formula  symmetry  theory  result
Zn5Cu4La2  #69  r²SCAN  Cu NQCC (absolute value) 15.2 MHz; highest ν_NQR(Cu) 8.10 MHz
SrMgB12  P4/mmm  r²SCAN  Mg NQCC (absolute value) 0.207 MHz; highest ν_NQR(Mg) 0.062 MHz
GaTi2N  #160  r²SCAN  N NQCC (absolute value) 0.104 MHz; highest ν_NQR(N) 0.078 MHz
CrMnBa2O6  #12  r2SCAN+U  Mn NQCC (absolute value) 27.2 MHz; highest ν_NQR(Mn) 8.13 MHz; V_zz(Cr) -9.17 ×10²¹ V/m²; η_Q(Cr) 0.45; Cr NQCC (absolute value) 33.3 MHz; highest ν_NQR(Cr) 17.2 MHz
apatite-type V3Sr5O12Br  -  r²SCAN  Br NQCC (absolute value) 19.3 MHz; highest ν_NQR(Br) 9.64 MHz
Fe5W2SiB2  #127  r²SCAN  B NQCC (absolute value) 0.101 MHz; highest ν_NQR(B) 0.058 MHz
CaMg14TiO16  P4/mmm  r2SCAN+U  Ti NQCC (absolute value) 33.5 MHz; highest ν_NQR(Ti) 7.08 MHz
NiGdGe2  #63  r²SCAN  Ni NQCC (absolute value) 4.25 MHz; highest ν_NQR(Ni) 2.20 MHz
Cu3SrRb2F12  #12  r²SCAN  Sr NQCC (absolute value) 60.0 MHz; highest ν_NQR(Sr) 9.94 MHz
La2NaSbO6  #148  r²SCAN  La NQCC (absolute value) 89.0 MHz; highest ν_NQR(La) 19.1 MHz; V_zz(Sb) -0.165 ×10²¹ V/m²; η_Q(Sb) 0.00; Sb NQCC (absolute value) 2.16 MHz; highest ν_NQR(Sb) 0.649 MHz
Sr6Sb2AsP  #14  r2SCAN+rVV10  As NQCC (absolute value) 34.8 MHz; highest ν_NQR(As) 19.2 MHz; V_zz(P) 1.79 ×10²¹ V/m²; η_Q(P) 0.85
RbK3S2O8  #164  r²SCAN  S NQCC (absolute value) 1.47 MHz; highest ν_NQR(S) 0.733 MHz
Pd9Ca2Sr  #166  r²SCAN  Ca NQCC (absolute value) 0.561 MHz; highest ν_NQR(Ca) 0.120 MHz
CoFe14V  #65  r²SCAN  Co NQCC (absolute value) 16.7 MHz; highest ν_NQR(Co) 3.54 MHz
MgCaSr  #129  r²SCAN  Ca NQCC (absolute value) 0.062 MHz; highest ν_NQR(Ca) 0.013 MHz; V_zz(Mg) -0.23 ×10²¹ V/m²; η_Q(Mg) 0.00; Mg NQCC (absolute value) 1.09 MHz; highest ν_NQR(Mg) 0.327 MHz
C16H16ClNO2S2  #7  r2SCAN+rVV10  Cl NQCC (absolute value) 69.6 MHz; highest ν_NQR(Cl) 34.9 MHz